Relaxed structures from a DFT study of an O vacancy near the interface of amorphous SiO2 on β-Ga2O3(010)

They can include metastable forms and reference structures, such as a clean host or a free molecule. Learned potentials proposed many of the starting structures, and made any amorphous part.

A periodic cell (Ga64O175Si40, charge +1, net moment 1 μB), relaxed in r2SCAN:
279
Lattice="12.2476 0 0 -2.7362 11.2917 0 0 0 24.9266" pbc="T T T"
O 1.224 3.073 0.205
O 8.761 5.132 0.354
O 9.953 2.731 0.457
Ga 6.744 5.112 0.521
Ga 9.801 6.727 0.457
O 7.646 10.5 0.545
Ga 0.225 4.541 0.598
Ga 4.124 0.915 0.651
O 6.114 1.361 0.83
O 5.256 4.201 0.761
O 4.604 7.042 0.797
O 8.412 8.062 0.769
O 3.982 9.621 0.789
O 1.126 6.107 0.889
O 2.233 0.652 1.004
O 0.564 8.805 0.998
Ga 5.575 10.377 0.985
Ga -2.131 11.175 0.978
Ga 2.889 6.41 1.209
O -1.496 6.823 2.047
O -0.728 4.142 2.184
Ga 0.412 7.458 2.216
Ga 2.899 9.541 2.213
O -2.219 9.776 2.195
O -0.001 1.163 2.283
Ga 4.462 3.842 2.284
O 6.947 5.907 2.28
O 1.788 10.959 2.326
Ga 7.095 1.54 2.41
Ga 1.854 1.82 2.389
O 3.772 2.138 2.358
O 7.837 3.231 2.382
Ga 9.753 3.4 2.384
Ga 5.67 7.211 2.401
O 6.335 8.94 2.365
O 8.361 0.197 2.511
O 3.157 5.137 2.507
O 2.443 7.712 2.511
Ga 8.275 9.076 2.476
Ga 0.264 4.33 3.744
Ga 7.251 4.587 3.743
O 9.254 4.819 3.75
Ga 9.883 6.57 3.695
Ga -1.072 9.957 3.706
Ga 4.285 0.702 3.82
Ga 11.235 0.881 3.762
O 10.024 2.253 3.826
O 1.518 2.995 3.809
O 0.861 6.075 3.839
O 0.052 8.526 3.793
O 3.947 9.65 3.835
O 2.272 0.432 3.88
O 6.104 1.323 3.932
O 5.427 4.008 3.868
O 4.735 6.932 3.932
O 8.602 7.882 3.854
Ga 5.776 10.207 3.933
O 7.83 10.431 3.873
Ga 2.873 6.356 3.995
O -0.043 1.081 5.333
Ga 1.747 1.749 5.285
O 3.747 2.042 5.345
Ga 9.725 3.426 5.348
O -0.688 4.031 5.294
O 7.022 5.694 5.347
O -1.452 6.729 5.297
Ga 0.373 7.357 5.343
O -2.041 9.714 5.302
Ga 7.137 1.434 5.442
O 7.756 3.177 5.359
Ga 4.416 3.806 5.392
O 3.133 5.114 5.437
Ga 5.79 7.051 5.439
O 2.351 7.638 5.417
O 6.348 8.838 5.381
Ga 8.363 9.1 5.374
Ga 2.955 9.415 5.354
O 1.73 10.789 5.385
O 8.339 0.058 5.459
Ga 4.234 0.818 6.77
O 9.975 2.171 6.809
O 1.56 2.834 6.833
Ga 0.34 4.21 6.805
O 9.23 4.698 6.821
Ga 9.777 6.477 6.817
O 8.58 7.871 6.826
Ga -1.046 9.845 6.848
O 2.361 0.305 6.943
Ga 11.218 0.84 6.861
O 6.075 1.138 6.947
Ga 7.227 4.466 6.85
O 0.901 5.971 6.887
O 0.152 8.468 6.921
O 3.942 9.544 6.918
Ga 5.807 10.109 6.912
O 7.844 10.383 6.89
O 5.378 3.873 6.963
Ga 2.921 6.243 6.974
O 4.785 6.823 6.961
Ga 1.829 1.625 8.305
O 7.72 3.037 8.331
Ga 9.74 3.297 8.309
O -0.668 3.913 8.304
Ga 8.34 9.048 8.334
O 8.299 0.022 8.431
O 0.016 0.95 8.386
O 7.1 5.643 8.381
O -1.494 6.608 8.383
Ga 0.356 7.183 8.419
O 2.361 7.516 8.424
O 6.323 8.792 8.393
Ga 2.89 9.315 8.429
O -2.051 9.609 8.386
Ga 7.024 1.332 8.51
O 3.815 1.879 8.466
O 3.145 5.015 8.46
Ga 5.827 6.973 8.5
Ga 4.447 3.716 8.604
O 9.318 4.524 9.744
O 8.511 7.764 9.747
O 10.091 2.055 9.813
O 1.468 2.729 9.809
Ga 0.283 4.138 9.832
Ga 11.261 0.702 9.917
Ga 7.359 4.33 9.867
O 0.895 5.854 9.927
Ga 9.709 6.349 9.878
O 3.917 9.579 9.944
Ga -1.075 9.656 9.941
Ga 5.791 10.097 9.851
O 7.815 10.315 9.879
O 2.385 0.119 9.973
O 5.977 1.086 10.048
Ga 2.895 6.248 9.961
O 4.789 6.846 9.995
O -0.036 8.192 10.005
O 5.517 4.056 10.075
Ga 4.206 0.629 10.369
O 7.854 3.045 11.205
Ga 1.707 1.672 11.309
Ga 9.725 3.149 11.287
O 3.481 5.038 11.34
O 2.379 7.523 11.319
Ga 8.119 8.719 11.287
O -0.661 3.79 11.411
Ga 5.314 5.707 11.366
O 7.246 5.671 11.39
O 9.921 9.541 11.377
O 8.167 0.081 11.486
O 6.282 9.102 11.488
O 0.065 0.78 11.573
Ga 7.012 1.513 11.591
O 3.533 1.89 11.553
Ga 0.578 7.137 11.626
Ga 3.082 9.159 11.556
O 9.865 6.144 11.684
O 1.638 10.429 11.788
Ga 3.382 3.56 12.29
Si 8.429 6.213 12.475
Si -2.247 10.725 12.483
O 1.581 3.174 12.577
Si 5.561 10.126 12.574
O -0.007 8.519 12.681
Si 0.232 4.144 12.785
O 0.549 5.688 12.769
O 8.136 7.747 12.82
O 9.808 2.254 12.872
O -0.708 11.063 12.866
O 5.872 1.536 12.967
O 4.134 9.541 12.969
Si 0.553 9.965 12.989
O 5.101 6.243 13.118
O 9.039 10.391 13.685
O 4.573 3.751 13.764
O 8.54 5.279 13.783
O 6.442 10.592 13.816
O -0.457 3.487 14.076
Si 5.718 2.531 14.189
Si 10.496 2.521 14.294
Si 4.557 5.41 14.346
O 7.064 3.297 14.512
O 1.093 10.012 14.504
Si 7.798 10.835 14.654
O 3.002 5.552 14.802
O 10.818 1.09 14.996
Si 8.282 4.24 14.989
O 9.546 3.321 15.312
O 5.103 1.79 15.454
O 5.539 5.475 15.59
O 1.301 7.521 15.591
Si 1.275 9.138 15.863
O 7.716 9.907 15.95
Si 2.324 6.34 16.074
O 7.932 4.955 16.381
O 7.111 7.399 16.458
O 2.692 9.564 16.502
O 5.207 9.206 16.561
Si 6.655 5.885 16.688
O 3.594 7.099 16.748
Si 6.771 8.925 16.817
Si 4.651 2.004 16.981
O 0.157 9.522 16.966
O 3.123 1.493 17.058
O 1.62 5.278 17.102
Si 3.834 8.65 17.177
O 4.738 3.568 17.405
O 5.593 1.17 17.995
O 6.13 5.597 18.192
O 0.821 1.91 18.299
O 10.542 2.193 18.389
O 6.979 9.126 18.386
Si 2.337 1.412 18.469
O 7.986 2.039 18.527
O 8.784 11.009 18.46
Si 1.089 5.49 18.649
Si -0.001 9.705 18.574
Si 5.283 4.336 18.747
O -0.521 5.407 18.757
O 3.726 8.636 18.797
Si 11.742 1.259 18.918
O 1.597 6.989 18.941
O -1.143 8.668 19.024
O -0.464 11.188 18.972
Si 6.536 1.743 19.188
Si 9.271 2.711 19.237
O 9.391 4.316 19.367
O 1.355 9.478 19.427
Si 7.862 10.016 19.369
O 3.114 2.351 19.52
O 6.069 3.237 19.641
Si 2.37 8.232 19.603
O 4.096 4.827 19.716
O 1.608 4.464 19.802
Si 10.569 5.296 19.887
O 9.854 6.704 20.157
Si 2.991 3.772 20.298
Si 10.158 8.271 20.253
O 8.757 9.031 20.251
O 6.483 0.71 20.417
O 6.93 10.867 20.375
O 11.68 1.213 20.557
O 9.277 2.146 20.758
O 2.654 7.83 21.126
Si 10.191 0.885 21.202
O -0.979 4.866 21.305
O -1.389 8.684 21.653
Si 5.762 0.385 21.836
O 4.254 0.956 21.816
O 3.216 3.424 21.864
O 3.221 10.108 22.164
Si 2.851 8.584 22.537
O 10.093 0.632 22.747
Si 3.451 2.03 22.756
Si 11.129 4.234 22.768
O -0.2 2.911 22.878
O 6.557 1.214 22.972
O 1.936 1.453 22.987
O 9.551 3.834 22.953
Si -1.879 8.746 23.175
O 4.073 7.743 23.252
O 1.503 8.439 23.428
O 8.819 9.321 23.353
O 10.334 7.278 23.794
Si 0.79 2.107 23.875
O -0.884 9.719 24.009
O 6.391 6.287 24.051
O 4.095 2.231 24.197
O -0.844 5.035 24.156
Si 5.298 7.439 24.23
O 6.223 8.825 24.306
Si 7.028 1.577 24.425
O 7.51 3.155 24.399
Si 9.024 3.732 24.45
O 1.546 10.79 24.435
O -0.13 0.87 24.501
Ga 10.22 0.956 24.486
Si 0.71 9.449 24.469
Si 7.81 9.105 24.57
O 8.351 0.659 24.792

A periodic cell (Ga64O175Si40, charge +2), relaxed in r2SCAN:
279
Lattice="12.2476 0 0 -2.7362 11.2917 0 0 0 24.9266" pbc="T T T"
O 1.205 3.052 0.33
O 8.754 5.151 0.357
O 9.947 2.762 0.457
Ga 6.743 5.162 0.521
Ga 9.775 6.761 0.467
Ga 4.127 0.929 0.629
Ga 0.206 4.585 0.604
O 7.633 10.521 0.569
O 5.262 4.239 0.744
O 6.108 1.391 0.811
O 4.599 7.077 0.821
O 8.385 8.089 0.782
O 3.959 9.646 0.79
O 1.119 6.136 0.92
O 2.232 0.665 0.97
O 0.579 8.841 1.004
Ga 5.55 10.409 0.97
Ga -2.107 11.145 0.978
Ga 2.879 6.464 1.218
O -1.513 6.865 2.055
O -0.019 1.176 2.238
Ga 1.777 2.005 2.17
O -0.771 4.202 2.173
Ga 0.392 7.505 2.223
Ga 2.879 9.584 2.212
O -2.228 9.782 2.22
O 3.72 2.2 2.312
Ga 4.455 3.882 2.257
O 6.934 5.954 2.289
O 1.778 11.011 2.293
Ga 7.072 1.578 2.394
O 7.812 3.272 2.375
Ga 9.719 3.436 2.363
Ga 5.649 7.245 2.435
O 6.309 8.972 2.386
O 8.336 0.232 2.5
O 3.173 5.198 2.519
O 2.429 7.756 2.531
Ga 8.251 9.108 2.48
Ga 11.215 0.91 3.712
O 1.474 3.057 3.706
Ga 0.224 4.393 3.724
Ga 7.234 4.643 3.732
Ga 9.864 6.607 3.697
Ga -1.09 10.007 3.731
Ga 4.22 0.756 3.768
O 10.007 2.286 3.798
O 5.425 4.049 3.844
O 9.221 4.859 3.758
O 0.035 8.57 3.805
O 3.92 9.695 3.844
O 2.256 0.464 3.872
O 6.059 1.367 3.906
O 0.85 6.12 3.858
O 8.575 7.909 3.865
Ga 5.752 10.243 3.912
O 7.813 10.46 3.876
Ga 2.864 6.417 4.001
O 4.724 6.986 3.985
Ga 1.71 1.819 5.156
O -0.057 1.111 5.282
O 3.712 2.103 5.292
O 7.734 3.202 5.347
Ga 9.705 3.437 5.322
O -0.72 4.062 5.268
O -1.474 6.764 5.303
Ga 0.355 7.402 5.338
O -2.06 9.734 5.331
O 8.344 0.132 5.42
Ga 7.093 1.463 5.41
Ga 4.43 3.837 5.362
O 3.153 5.151 5.434
O 6.964 5.74 5.384
O 2.336 7.673 5.444
O 6.337 8.888 5.406
Ga 8.349 9.121 5.373
Ga 2.912 9.459 5.356
O 1.703 10.835 5.361
Ga 5.751 7.115 5.508
Ga 4.195 0.887 6.704
Ga 11.243 0.872 6.824
O 9.974 2.18 6.785
O 1.52 2.852 6.752
Ga 0.285 4.212 6.785
Ga 7.235 4.454 6.824
O 9.222 4.702 6.809
Ga 9.746 6.492 6.812
O 8.543 7.896 6.849
O 6.041 1.164 6.924
O 5.376 3.94 6.945
O 0.869 5.965 6.899
O 0.142 8.475 6.938
O 3.962 9.662 6.882
Ga -1.046 9.864 6.863
Ga 5.841 10.226 6.868
O 7.838 10.415 6.908
O 2.381 0.294 6.977
Ga 2.847 6.143 6.991
O 4.735 6.978 7.109
Ga 1.848 1.682 8.232
O 0.047 0.96 8.347
O 7.699 3.005 8.331
Ga 9.719 3.269 8.3
O -0.696 3.902 8.293
Ga 3.785 8.606 8.332
Ga 8.359 9.091 8.344
O 8.297 0.059 8.434
O 3.793 1.932 8.36
O 7.192 5.608 8.381
O -1.527 6.623 8.384
Ga 0.33 7.199 8.411
O 2.395 7.433 8.425
O 6.204 8.807 8.417
O -2.038 9.613 8.414
Ga 6.962 1.307 8.503
O 3.115 4.942 8.46
Ga 4.456 3.69 8.58
Ga 5.997 6.927 8.578
O 9.318 4.489 9.748
O 8.425 7.749 9.727
O 10.102 2.029 9.8
O 1.457 2.723 9.78
Ga 0.245 4.115 9.824
Ga 9.652 6.328 9.849
O 7.822 10.328 9.835
Ga 11.303 0.7 9.876
Ga 7.373 4.273 9.872
O 0.866 5.829 9.913
O 3.938 9.56 9.89
Ga 5.829 10.175 9.881
O 2.471 0.082 10.021
O 5.529 4.06 10.04
Ga 2.845 6.136 9.968
O 4.787 6.825 9.96
O 0.003 8.193 9.999
Ga -1.042 9.651 9.956
O 5.927 1.037 10.066
Ga 4.228 0.544 10.606
O 7.857 3.003 11.206
Ga 1.707 1.676 11.273
Ga 9.729 3.093 11.289
O 3.488 4.972 11.323
O 2.388 7.457 11.299
Ga 8.133 8.674 11.317
O -0.684 3.772 11.408
O 7.242 5.639 11.375
Ga 5.306 5.667 11.356
O 9.917 9.506 11.363
O 8.152 0.061 11.492
O 0.096 0.747 11.539
Ga 3.114 9.08 11.504
O 6.324 9.121 11.49
Ga 6.998 1.49 11.599
O 3.509 1.891 11.618
O 9.851 6.17 11.65
Ga 0.573 7.107 11.613
O 1.664 10.352 11.842
Ga 3.339 3.558 12.371
Si 8.429 6.174 12.469
Si -2.245 10.695 12.472
O 1.544 3.154 12.573
Si 5.565 10.1 12.588
O -0.015 8.463 12.684
Si 0.203 4.129 12.787
O 0.547 5.664 12.755
O 8.11 7.696 12.842
O 9.819 2.194 12.866
O 4.141 9.481 12.929
O -0.709 10.996 12.883
O 5.842 1.517 12.959
Si 0.543 9.896 13.032
O 5.083 6.218 13.095
O 8.993 10.361 13.633
O 8.576 5.206 13.745
O 4.567 3.741 13.79
O 6.409 10.589 13.842
O -0.49 3.485 14.078
Si 5.703 2.506 14.197
Si 10.491 2.482 14.295
Si 4.566 5.412 14.357
O 7.049 3.278 14.496
O 1.086 9.964 14.533
Si 7.792 10.812 14.654
O 3.009 5.542 14.806
O 10.848 1.059 14.991
Si 8.282 4.202 14.978
O 9.519 3.253 15.311
O 5.095 1.754 15.452
O 5.57 5.507 15.575
O 1.3 7.49 15.617
Si 1.278 9.103 15.902
O 7.726 9.887 15.948
Si 2.33 6.314 16.094
O 7.949 4.944 16.356
O 7.162 7.393 16.5
O 5.216 9.16 16.548
O 2.703 9.534 16.516
Si 6.685 5.881 16.692
O 3.603 7.068 16.764
Si 6.782 8.916 16.834
Si 4.649 1.987 16.984
O 0.162 9.503 16.994
O 3.12 1.484 17.062
O 1.629 5.246 17.111
Si 3.847 8.62 17.189
O 4.753 3.558 17.383
O 5.596 1.156 17.992
O 6.152 5.575 18.186
O 0.824 1.906 18.314
O 10.54 2.183 18.397
O 6.953 9.165 18.397
Si 2.34 1.407 18.478
O 7.983 2.044 18.523
O 8.796 11.005 18.5
Si 0.004 9.698 18.602
Si 5.287 4.323 18.735
Si 1.093 5.481 18.654
O -0.518 5.405 18.752
O 3.738 8.617 18.808
Si 11.744 1.262 18.94
O 1.604 6.982 18.932
O -1.142 8.666 19.049
O -0.452 11.186 18.99
Si 6.536 1.734 19.184
Si 9.269 2.71 19.24
O 9.399 4.315 19.371
O 1.365 9.468 19.446
Si 7.859 10.014 19.395
O 3.123 2.354 19.518
O 6.056 3.223 19.639
Si 2.377 8.217 19.61
O 4.096 4.828 19.692
O 1.609 4.462 19.813
Si 10.585 5.285 19.894
O 9.884 6.691 20.203
O 8.736 8.989 20.25
Si 2.998 3.777 20.292
Si 10.156 8.264 20.273
O 6.483 0.699 20.411
O 6.946 10.864 20.419
O 11.678 1.241 20.58
O 9.261 2.147 20.761
O 2.65 7.811 21.136
Si 10.19 0.902 21.22
O -0.94 4.834 21.296
O -1.408 8.72 21.67
Si 5.756 0.383 21.827
O 4.253 0.968 21.814
O 3.224 3.438 21.86
O 3.2 10.105 22.158
Si 2.826 8.585 22.537
O 10.1 0.681 22.77
Si 3.465 2.051 22.753
Si 11.16 4.255 22.775
O 6.558 1.208 22.962
O 1.954 1.478 23.024
O -0.159 2.944 22.956
O 9.581 3.865 22.958
Si -1.907 8.768 23.186
O 4.041 7.758 23.283
O 1.469 8.448 23.42
O 8.793 9.348 23.364
O 10.299 7.297 23.798
Si 0.807 2.096 23.927
O -0.917 9.731 24.046
O -0.805 5.091 24.141
O 6.392 6.345 24.064
O 4.107 2.263 24.194
Si 5.28 7.478 24.247
O 6.194 8.874 24.322
Si 7.027 1.599 24.406
O 7.509 3.174 24.369
Si 9.017 3.754 24.438
O 1.532 10.808 24.406
O -0.123 0.861 24.514
Ga 10.225 0.978 24.51
Si 0.695 9.469 24.462
Si 7.787 9.135 24.58
O 8.349 0.688 24.792

A periodic cell (Ga64O175Si40, charge +2), relaxed in HSE06:
279
Lattice="12.2476 0 0 -2.7362 11.2917 0 0 0 24.9266" pbc="T T T"
O 1.198 3.053 0.331
O 9.947 2.783 0.446
O 8.758 5.159 0.355
Ga 6.739 5.165 0.516
Ga 9.741 6.792 0.499
Ga 4.128 0.907 0.627
Ga 0.206 4.603 0.576
O 7.606 10.532 0.568
O 5.274 4.229 0.75
O 6.116 1.4 0.809
O 4.601 7.08 0.807
O 8.373 8.115 0.803
O 3.988 9.651 0.814
O 1.123 6.136 0.941
O 2.229 0.675 0.974
O 0.528 8.827 0.977
Ga 5.562 10.44 0.98
Ga -2.115 11.176 1.027
Ga 2.877 6.488 1.22
Ga 1.782 2.051 2.134
O -1.529 6.879 2.071
O -0.775 4.226 2.15
Ga 0.384 7.52 2.221
Ga 2.902 9.605 2.228
O -2.245 9.807 2.246
O -0.011 1.203 2.257
O 3.712 2.216 2.314
Ga 4.454 3.895 2.257
O 6.923 5.966 2.279
O 1.786 11.021 2.291
Ga 7.071 1.597 2.395
O 7.817 3.285 2.377
Ga 9.718 3.461 2.359
Ga 5.643 7.263 2.424
O 6.311 8.985 2.404
O 8.329 0.248 2.513
O 3.193 5.229 2.518
O 2.424 7.782 2.522
Ga 8.241 9.123 2.504
Ga 11.21 0.929 3.717
O 1.466 3.081 3.681
Ga 0.215 4.416 3.705
Ga 7.231 4.662 3.724
Ga 9.86 6.623 3.712
Ga 4.217 0.768 3.765
O 10.015 2.312 3.79
O 5.427 4.06 3.84
O 9.214 4.878 3.754
O 0.02 8.577 3.805
Ga -1.098 10.019 3.755
O 2.263 0.466 3.888
O 6.058 1.384 3.906
O 0.853 6.136 3.857
O 8.58 7.931 3.883
O 3.921 9.71 3.859
Ga 5.75 10.258 3.923
O 7.808 10.482 3.886
Ga 2.865 6.438 4
O 4.726 7.01 3.977
Ga 1.704 1.848 5.122
O -0.055 1.123 5.276
O 3.705 2.124 5.285
Ga 9.703 3.451 5.32
O -0.722 4.083 5.252
O -1.472 6.773 5.311
Ga 0.356 7.416 5.337
O 8.329 0.139 5.433
Ga 7.084 1.475 5.415
O 7.739 3.208 5.351
Ga 4.433 3.854 5.357
O 3.169 5.178 5.433
O 6.957 5.751 5.375
O 2.33 7.694 5.436
O 6.34 8.9 5.418
Ga 8.348 9.136 5.391
Ga 2.911 9.476 5.37
O -2.06 9.75 5.354
O 1.715 10.859 5.361
Ga 5.748 7.129 5.501
Ga 4.189 0.911 6.698
O 1.505 2.864 6.724
Ga 11.25 0.881 6.819
O 9.992 2.198 6.78
Ga 0.276 4.229 6.773
Ga 7.239 4.469 6.814
O 9.222 4.717 6.804
Ga 9.752 6.505 6.82
O 6.036 1.175 6.93
O 5.385 3.951 6.933
O 0.877 5.973 6.901
O 8.556 7.914 6.865
O 0.136 8.476 6.942
O 3.961 9.662 6.894
Ga -1.04 9.874 6.883
Ga 5.838 10.232 6.878
O 7.837 10.428 6.914
O 2.398 0.29 7.005
Ga 2.853 6.156 6.994
O 4.742 6.985 7.103
Ga 1.851 1.714 8.201
O 0.057 0.968 8.335
O 3.781 1.972 8.324
O 7.705 3.002 8.33
Ga 9.725 3.275 8.297
O -0.688 3.914 8.287
O 8.278 0.057 8.444
O 7.191 5.614 8.375
O -1.525 6.627 8.39
Ga 0.336 7.202 8.412
O 2.406 7.441 8.425
Ga 3.788 8.619 8.35
O 6.193 8.809 8.427
Ga 8.373 9.105 8.358
O -2.025 9.625 8.436
Ga 6.951 1.311 8.51
O 3.13 4.958 8.456
Ga 4.465 3.704 8.566
Ga 5.992 6.929 8.572
O 9.32 4.492 9.739
O 8.435 7.76 9.736
O 10.13 2.04 9.798
O 1.453 2.718 9.77
Ga 0.249 4.117 9.82
Ga 9.646 6.329 9.847
O 7.826 10.345 9.815
Ga 11.321 0.704 9.866
Ga 7.381 4.271 9.859
O 0.881 5.826 9.91
O 3.95 9.551 9.915
Ga 5.84 10.178 9.886
O 5.54 4.065 10.023
Ga 2.855 6.131 9.971
O 4.793 6.817 9.96
O 0.007 8.186 10.002
Ga -1.029 9.65 9.979
O 2.503 0.066 10.07
O 5.916 1.036 10.079
Ga 4.243 0.522 10.681
O 7.871 2.997 11.19
Ga 1.721 1.677 11.258
Ga 9.738 3.092 11.286
O 3.503 4.955 11.32
Ga 5.312 5.654 11.347
O 2.396 7.452 11.3
Ga 8.151 8.657 11.337
O -0.679 3.782 11.405
O 7.245 5.63 11.368
O 9.912 9.513 11.374
O 8.143 0.063 11.497
O 0.115 0.745 11.533
Ga 3.135 9.062 11.528
O 6.361 9.153 11.501
Ga 7.004 1.499 11.599
O 3.51 1.894 11.641
O 9.842 6.166 11.644
Ga 0.585 7.104 11.609
O 1.681 10.332 11.891
Ga 3.338 3.562 12.394
Si 8.425 6.157 12.463
Si -2.242 10.702 12.48
O 1.544 3.159 12.562
Si 5.581 10.113 12.593
O 0.549 5.663 12.749
O -0.022 8.455 12.674
Si 0.206 4.131 12.782
O 8.107 7.672 12.85
O 9.828 2.218 12.874
O 4.174 9.464 12.937
O -0.709 10.981 12.903
O 5.861 1.54 12.966
O 5.095 6.197 13.089
Si 0.533 9.876 13.052
O 8.99 10.378 13.638
O 8.568 5.176 13.725
O 4.578 3.74 13.807
O 6.413 10.622 13.843
O -0.479 3.494 14.079
Si 5.71 2.506 14.216
Si 10.5 2.499 14.3
Si 4.584 5.411 14.36
O 7.048 3.271 14.551
O 1.058 9.93 14.553
Si 7.792 10.832 14.658
O 3.026 5.541 14.797
O 10.856 1.076 14.994
Si 8.288 4.208 14.986
O 9.531 3.268 15.318
O 5.088 1.736 15.452
O 5.583 5.526 15.579
O 1.291 7.457 15.617
Si 1.251 9.064 15.914
O 7.704 9.902 15.946
Si 2.337 6.295 16.085
O 7.973 4.99 16.342
O 7.151 7.418 16.541
O 5.183 9.155 16.51
O 2.667 9.513 16.525
Si 6.696 5.898 16.698
O 3.596 7.062 16.756
Si 6.745 8.942 16.827
Si 4.656 1.963 16.987
O 0.127 9.442 17
O 3.13 1.458 17.07
O 1.655 5.214 17.095
Si 3.829 8.613 17.178
O 4.769 3.532 17.384
O 5.607 1.132 17.987
O 6.165 5.552 18.182
O 0.837 1.845 18.329
O 10.552 2.062 18.387
O 6.861 9.24 18.383
Si 2.357 1.363 18.486
O 8.003 1.969 18.516
Si 1.123 5.434 18.639
Si -0.024 9.643 18.606
O 8.846 10.916 18.558
Si 5.314 4.294 18.729
O -0.484 5.35 18.723
O 3.726 8.606 18.795
O 1.635 6.926 18.937
Si 11.771 1.183 18.959
O -1.187 8.632 19.047
O -0.433 11.142 18.989
Si 6.552 1.701 19.177
Si 9.295 2.627 19.221
O 9.448 4.229 19.318
O 1.333 9.398 19.442
Si 7.844 9.954 19.409
O 3.143 2.308 19.522
O 6.105 3.2 19.615
Si 2.378 8.181 19.604
O 4.13 4.779 19.7
O 1.642 4.415 19.789
Si 10.617 5.206 19.856
O 9.904 6.598 20.174
Si 10.109 8.177 20.247
O 8.652 8.819 20.186
Si 3.023 3.735 20.287
O 6.475 0.685 20.415
O 6.989 10.806 20.472
O 11.7 1.202 20.594
O 9.282 2.094 20.75
O 2.669 7.801 21.13
Si 10.217 0.865 21.234
O -0.911 4.749 21.252
O -1.487 8.656 21.645
Si 5.761 0.372 21.836
O 4.256 0.945 21.831
O 3.235 3.409 21.858
O 3.21 10.096 22.16
Si 2.845 8.574 22.528
O 10.112 0.671 22.782
Si 3.468 2.031 22.76
Si 11.184 4.228 22.75
O 6.561 1.201 22.967
O 1.955 1.473 23.035
O -0.181 2.894 22.969
O 9.597 3.889 22.957
Si -1.916 8.742 23.177
O 4.064 7.751 23.264
O 1.503 8.426 23.425
O 8.799 9.348 23.385
O 10.285 7.292 23.831
Si 0.807 2.078 23.939
O -0.883 9.708 23.962
O -0.721 5.104 24.062
O 6.394 6.338 24.06
O 4.106 2.243 24.199
Si 5.291 7.476 24.236
O 6.202 8.864 24.312
Si 7.029 1.612 24.404
O 7.515 3.184 24.352
Si 9.019 3.769 24.427
Si 0.696 9.446 24.439
O 1.535 10.783 24.415
O -0.123 0.855 24.543
Ga 10.226 0.996 24.511
Si 7.78 9.147 24.587
O 8.353 0.713 24.798
